Calculated properties

Within transition-state theory on HSE06-D3(BJ)//r²SCAN+rVV10, the reaction O-H* + Ru(EtCp)2 → O-Ru(EtCp)* + EtCpH (Ru(EtCp)2 = bis(ethylcyclopentadienyl)ruthenium) at a full inhibitor layer of acetic acid (bound by AcOH + OH* → C2H3O2* + H2O; 3.4 per nm²) on amorphous SiO2 with 4.1 OH per nm² (1.45 nm² cell, gas at 10 Pa) (remark: not checked against measurements; one patch of a glass that a learned potential made; the slab has a lower form; with estimated vibrations) is found to have a Arrhenius activation energy of the reaction from the adsorbed state (250 °C) of 3.20 eV, a log10 of the rate constant of the reaction from the adsorbed state in s⁻¹ (250 °C) of -19.7, a log10 of the reverse rate constant in s⁻¹ (250 °C) of 8.0 and a log10 of the reaction probability per collision (250 °C) of -30.9.
The reaction N-H* + Ru(EtCp)2 → N-Ru(EtCp)* + EtCpH (Ru(EtCp)2 = bis(ethylcyclopentadienyl)ruthenium) at a full inhibitor layer of methanesulfonic acid (bound by MeSO3H + NH2* → CH3SO3* + NH3; 3.4 per nm²), less one molecule per cell, on amorphous Si3N4 with 4.3 NH2 and 4.3 NH per nm² (1.16 nm² cell, gas at 10 Pa) was studied in transition-state theory on HSE06-D3(BJ)//r²SCAN+rVV10 (remark: not checked against measurements; a spectator ligand has slipped on or left its metal; an unconfirmed saddle; its edge-sharing tetrahedra may be unusually reactive; one patch of a glass that a learned potential made; the slab has a lower form; with estimated vibrations), where its Arrhenius activation energy of the reaction from the adsorbed state (250 °C) equals 3.52 eV, its log10 of the rate constant of the reaction from the adsorbed state in s⁻¹ (250 °C) equals -21.0, its log10 of the reverse rate constant in s⁻¹ (250 °C) equals 0.4 and its log10 of the reaction probability per collision (250 °C) equals -30.8.
Within transition-state theory on rev-vdW-DF2//r²SCAN+rVV10, the reaction GaCl3 → GaCl2* + Cl* on clean TiN(100) surface (1.16 nm² supercell, gas pressure 10 Pa) (remark: this method missed its lab check on sticking probabilities; a higher saddle may lie on the way; other bonds change too; the adsorbed molecule has a nearly broken bond; the saddle may be that of another motion) is found to have a Arrhenius activation energy of the reaction from the adsorbed state (250 °C) of 0.45 eV, a log10 of the rate constant of the reaction from the adsorbed state in s⁻¹ (250 °C) of 7.4 and a log10 of the forward rate per site in s⁻¹, ignoring the reverse reaction (250 °C) of 4.2.
The reaction C5H13O3Si* + H2 → C5H14O3Si + H* at a full inhibitor layer of trimethoxy(propyl)silane (bound by Si(nPr)(OMe)3 + H* → SiC5H13O2* + CH4O; 1.6 per nm²) on amorphous Ta2O5 with 4.7 OH per nm² (1.27 nm² cell, gas at 10 Pa) was studied in transition-state theory on ωB97M-V//r²SCAN+rVV10 (remark: r2SCAN+rVV10 missed its lab check on layers' densities and losses; one patch of a glass that a learned potential made; the slab has a lower form; with estimated vibrations), where its Arrhenius activation energy of the reaction from the adsorbed state (250 °C) equals 2.00 eV, its log10 of the rate constant of the reaction from the adsorbed state in s⁻¹ (250 °C) equals -7.4, its log10 of the reverse rate constant in s⁻¹ (250 °C) equals 12.0, its Arrhenius activation energy of desorption of the gaseous product (250 °C) equals 1.17 eV, its log10 of the rate constant of desorption of the gaseous product in s⁻¹ (250 °C) equals 9.3 and its log10 of the reaction probability per collision (250 °C) equals -23.8.
Within transition-state theory on HSE06-D3(BJ)//r²SCAN+rVV10, the reaction O-H* + MoCl5 → O-MoCl4* + HCl at a full inhibitor layer of acetylacetone (enol) (bound by Hacac + OH* → C5H7O2* + H2O; 2.0 per nm²), less one molecule per cell, on amorphous TiO₂ with 4.1×10¹⁴ OH/cm² (1.46 nm² supercell, gas pressure 10 Pa) (remark: not checked against measurements; one patch of a glass that a learned potential made; with estimated vibrations) is found to have a Arrhenius activation energy of the reaction from the adsorbed state (400 °C) of 0.10 eV, a log10 of the rate constant of the reaction from the adsorbed state in s⁻¹ (400 °C) of 12.5, a log10 of the reverse rate constant in s⁻¹ (400 °C) of 11.7 and a log10 of the reaction probability per collision (400 °C) of 0.0.
The reaction Ru(tmm)(CO)3 → C7H5O3Ru* + H* (by C-H scission; Ru(tmm)(CO)3 = tricarbonyl(trimethylenemethane)ruthenium) at a full inhibitor layer of butanethiol (bound by BuSH → C4H9S* + ½ H2; 5.9 per nm²), less one molecule per cell, on clean Mo(110) surface (1.54 nm² supercell, gas pressure 10 Pa) was studied in transition-state theory on optB88-vdW//r²SCAN+rVV10 (remark: not checked against measurements; an unconfirmed saddle; with estimated vibrations), where its Arrhenius activation energy of the reaction from the adsorbed state (250 °C) equals 0.87 eV, its log10 of the rate constant of the reaction from the adsorbed state in s⁻¹ (250 °C) equals 2.3, its log10 of the reverse rate constant in s⁻¹ (250 °C) equals 6.4 and its log10 of the reaction probability per collision (250 °C) equals -11.0.
Within transition-state theory on HSE06-D3(BJ)//r²SCAN+rVV10, the reaction O-H* + PH2(tBu) → O-PH(tBu)* + H2 (PH2(tBu) = (tert-butyl)phosphine) on amorphous Al₂O₃ with 7.2×10¹⁴ OH/cm² (1.11 nm² supercell, gas pressure 10 Pa) (remark: r2SCAN+rVV10 missed its lab check on sticking probabilities; a lower path may exist; one patch of a glass that a learned potential made; the slab has a lower form; with estimated vibrations) is found to have a Arrhenius activation energy of the reaction from the adsorbed state (250 °C) of 2.49 eV, a log10 of the rate constant of the reaction from the adsorbed state in s⁻¹ (250 °C) of -12.3, a log10 of the reverse rate constant in s⁻¹ (250 °C) of -7.2 and a log10 of the reaction probability per collision (250 °C) of -20.5.
Within transition-state theory on optB88-vdW//r²SCAN+rVV10, the reaction Hf(NEtMe)4 → C12H31HfN4* + H* (by C-H scission; Hf(NEtMe)4 = tetrakis(ethylmethylamido)hafnium) at a full inhibitor layer of 3-hexyne (bound by hexyne → C6H9* + ½ H2; 2.7 per nm²) on clean Cu(111) surface (1.48 nm² supercell, gas pressure 10 Pa) (remark: not checked against measurements; an unconfirmed saddle; the inhibitors move aside, over an unknown barrier; with estimated vibrations) is found to have a Arrhenius activation energy of the reaction from the adsorbed state (250 °C) of 1.47 eV, a log10 of the rate constant of the reaction from the adsorbed state in s⁻¹ (250 °C) of -1.8 and a log10 of the reaction probability per collision (250 °C) of -13.3.
The reaction Ru(tmm)(CO)3 → C7H5O3Ru* + H* (by C-H scission; Ru(tmm)(CO)3 = tricarbonyl(trimethylenemethane)ruthenium) at a full inhibitor layer of butanethiol (bound by BuSH → C4H9* + S* + ½ H2; 2.7 per nm²) on bare W(110) (1.48 nm² cell, gas at 10 Pa) was studied in transition-state theory on optB88-vdW//r²SCAN+rVV10 (remark: not checked against measurements; an unconfirmed saddle; the inhibitors move aside, over an unknown barrier; with estimated vibrations), where its Arrhenius activation energy of the reaction from the adsorbed state (250 °C) equals 0.85 eV, its log10 of the rate constant of the reaction from the adsorbed state in s⁻¹ (250 °C) equals 2.1, its log10 of the reverse rate constant in s⁻¹ (250 °C) equals 5.6 and its log10 of the reaction probability per collision (250 °C) equals -9.4.
The reaction Ru(tmm)(CO)3 → Ru(tmm)(CO)2* + CO* (Ru(tmm)(CO)3 = tricarbonyl(trimethylenemethane)ruthenium) at a full inhibitor layer of butanethiol (bound by BuSH → C4H9S* + ½ H2; 5.7 per nm²) on clean Ru(0001) surface (1.57 nm² supercell, gas pressure 10 Pa) was studied in transition-state theory on rev-vdW-DF2//r²SCAN+rVV10 (remark: not checked against measurements; from a constrained structure, not a true saddle; the inhibitors move aside, over an unknown barrier; the top may be a constrained point on the way into the layer; with estimated vibrations), where its Arrhenius activation energy of the reaction from the adsorbed state (250 °C) equals 4.65 eV, its log10 of the rate constant of the reaction from the adsorbed state in s⁻¹ (250 °C) equals -32.4 and its log10 of the reaction probability per collision (250 °C) equals -48.0.
Within transition-state theory on optB88-vdW//r²SCAN+rVV10, the reaction O-H* + Ru(dmbd)(CO)3 → O-Ru(CO)3(dmbd·H)* (Ru(dmbd)(CO)3 = tricarbonyl(2,3-dimethylbutadiene)ruthenium) on W native oxide, modeled as a-WO₃ with 4.1 OH/nm² (1.46 nm² supercell, gas pressure 10 Pa) (remark: r2SCAN+rVV10 missed its lab check on sticking probabilities; a lower path may exist; one patch of a glass that a learned potential made) is found to have a Arrhenius activation energy of the reaction from the adsorbed state (250 °C) of 0.75 eV, a log10 of the rate constant of the reaction from the adsorbed state in s⁻¹ (250 °C) of 5.6, a log10 of the reverse rate constant in s⁻¹ (250 °C) of 6.5 and a log10 of the forward rate per site in s⁻¹, ignoring the reverse reaction (250 °C) of 0.0.
The reaction HfCl4 → HfCl3* + Cl* on wurtzite CoO(0001) with 5.7 bridging OH per nm² (a model of native cobalt oxide) (1.40 nm² supercell, gas pressure 10 Pa) was studied in transition-state theory on r²SCAN+rVV10 (remark: this method missed its lab check on sticking probabilities; includes a rearrangement of the surface), where its Arrhenius activation energy of the reaction from the adsorbed state (250 °C) equals 0.27 eV, its log10 of the prefactor of the reaction from the adsorbed state in s⁻¹ (250 °C) equals 12.3 and its log10 of the rate constant of the reaction from the adsorbed state in s⁻¹ (250 °C) equals 9.7.
The reaction C4H10O3P* + H2O → BuPO3H2 + OH* at a full inhibitor layer of butylphosphonic acid (bound by BuPO3H2 + OH* → PC4H10O3* + H2O; 5.6 per nm²) on Cu₂O(100) slab with 5.6 bridge-bonded OH per nm² (native Cu oxide model) (1.43 nm² supercell, gas pressure 10 Pa) was studied in transition-state theory on optB88-vdW//r²SCAN+rVV10 (remark: r2SCAN+rVV10 missed its lab check on layers' densities and losses; a higher saddle may lie on the way), where its Arrhenius activation energy of the reaction from the adsorbed state (250 °C) equals 1.30 eV, its log10 of the rate constant of the reaction from the adsorbed state in s⁻¹ (250 °C) equals -2.7, its log10 of the reverse rate constant in s⁻¹ (250 °C) equals 9.4 and its log10 of the reaction probability per collision (250 °C) equals -15.8.
The reaction O-H* + MoO2Cl2 → O-MoO2Cl* + HCl at a full inhibitor layer of acetylacetone (enol) (bound by Hacac + OH* → C5H7O2* + H2O; 3.3 per nm²), less one molecule per cell, on amorphous HfO2 with 6.7 OH per nm² (1.19 nm² cell, gas at 10 Pa) was studied in transition-state theory on r²SCAN+rVV10 (remark: not checked against measurements; from a constrained structure, not a true saddle; one patch of a glass that a learned potential made; the products lie above the transition state; with estimated vibrations), where its Arrhenius activation energy of the reaction from the adsorbed state (400 °C) equals 0.40 eV, its log10 of the prefactor of the reaction from the adsorbed state in s⁻¹ (400 °C) equals 13.2, its log10 of the rate constant of the reaction from the adsorbed state in s⁻¹ (400 °C) equals 10.2 and its log10 of the reaction probability per collision (400 °C) equals -0.1.